r²SCAN+SOC gives P_C (site 1 of 7) in niobium tungsten molybdenum carbide Nb2W2Mo3C7 (P3m1) (dopant: P, 4.76%) an electronic density of states near the Fermi level (within about 0.4 eV) of 0.325 states/eV per atom.
PET-OMat-S (machine-learned potential) gives Cu_Hf in CdI2-type HfS2 (1 out of 9) (remark: doubtful: it includes the strain energy of another functional's geometry) a substitution energy E_sub of 6.60 eV.
PBEsol+D3(BJ) predicts that neutral O_i in BaHBr2 (P2/m) (pure-element reservoirs, 32-atom supercell) (remark: doubtful: it includes the strain energy of another functional's geometry) has a ΔE_f of -3.09 eV.
WC predicts that the (110) surface of MgWRh2 (P4/mmm) (10.1 Å film) (remark: doubtful: it includes the strain energy of another functional's geometry) has a γ_surf of 2.19 J m⁻².